Calculated properties

Ti5Co6Cu [Immm]; EAM (force field) (remark: doubtful: it relaxed to a cell whose proportions differ from the given one's by over 8%); mean atomic volume: 13.7 Å3/atom
orthorhombic scandium rhodium cobalt germanide (Sc3RhCo2Ge3) [Amm2]; vdW-DF-cx; computed electronic band gap: 0.00 eV
tetragonal CoRuCuAl2 intermetallic [P4mm]; r²SCAN+rVV10; mean atomic volume: 12.2 Å3/atom
CSe2 [Pa-3]; rev-vdW-DF2; m_e*: 1.78 m_e
monoclinic C8H6Se2 [P2_1/c], using the C8H6S2 cell parameters; HSE06+D3(BJ) (remark: without LO-TO splitting); top zone-centre optical mode: 3276 cm^-1
Sr4Li3AgTe4F4 [I-42m], -1% uniaxial strain along [110]; DFT (LDA); computed direct band gap: 2.245 eV
tetragonal FeCo3Al4 intermetallic [P4/mmm]; WC; net spin moment: 0.03 μB/atom
rhombohedral Pt2Cu4Al intermetallic [R3m]; EAM (force field); B_0: 142 GPa
tetragonal Cs2CrClBr5 [I4mm]; DFT (r2SCAN); electronic density of states near the Fermi level (within about 0.2 eV): 0.946 states/eV per atom; spin polarisation of the electronic states near the Fermi level: 57.02 %; maximum site-projected spin moment: 2.836 μ_B
monoclinic yttrium gallium aluminum nitride (Y2GaAlN4) [C2/m]; PET-OMAD-S (machine-learned potential); mean atomic volume: 11.5 Å3/atom
orthorhombic bismuth niobium oxide (Bi3NbO7) [C222_1]; mBEEF (remark: doubtful: it includes the strain energy of another functional's geometry); formation energy per atom: -1.83 eV per atom
tetragonal lead zinc fluoride (Pb2ZnF6) [I4/mmm]; DFT-PBEsol; formation energy per atom: -2.31 eV per atom
monoclinic ZrMo2Se4Te2 [Cm], +1.5% biaxial strain parallel to (010); DFT (r2SCAN); electronic density of states near the Fermi level (within about 0.2 eV): 0.431 states/eV per atom
Sc5Co4Pb [P4/mmm]; DFT-PBEsol; net spin moment: 0.04 μB/atom
trigonal CaFeTeO6 [P312], spin spiral, turn angle 120°; DFT-PBEsol; maximum site-projected spin moment: 1.683 μ_B
tetragonal Zn2Cd2SSe3 [P-42_1m]; SevenNet-0+D3(BJ) (machine-learned potential); mean atomic volume: 24.7 Å3/atom
monoclinic Ga4SbAs3 [Cm]; DFT (r2SCAN); unit-cell parameter a: 15.19 Å; lattice parameter b: 4.082 Å; c-axis lattice parameter: 7.059 Å; D_calc: 5.358 g cm⁻³; mean nearest-neighbour distance: 2.479 Å; conventional unit cell angle β: 117.6 degrees
orthorhombic PdSiTe [Pca2_1]; DFT (r2SCAN); unit-cell parameter a: 6.208 Å; lattice parameter b: 6.322 Å; c-axis lattice parameter: 6.185 Å; D_calc: 7.173 g cm⁻³; mean nearest-neighbour distance: 2.493 Å; smallest first-neighbour distance of tellurium: 2.604 Å
Rb2AgYF6 [Fm-3m]; B3LYP; computed direct band gap: 5.315 eV; optical transition energy (median): 16.24 eV
rhombohedral nickel molybdenum fluoride (NiMoF6) [R-3]; M06-SX; computed direct band gap: 2.931 eV; maximum site-projected spin moment: 1.829 μ_B
rhombohedral Sr2SiGeH12 [R-3m], +2.4% biaxial (0001) strain at constant perpendicular cell length; DFT-PBEsol; computed direct band gap: 1.979 eV
MgHg2Cd2Te5 [R3m]; PET-OMAD-S (machine-learned potential); formation energy per atom: -0.37 eV per atom
Ba2NiPtRu2Ge4 [P-4m2]; optB88-vdW; electronic density of states near the Fermi level (within about 0.2 eV): 0.344 states/eV per atom
hexagonal molybdenum cobalt gallium carbide (MoCoGaC) [P-6m2]; DFT (r2SCAN); formation energy per atom: -0.03 eV per atom